When Cd2Mg2S3Te [R3m] is calculated with DFT (r2SCAN), the volume per atom is 26 Å^3/atom.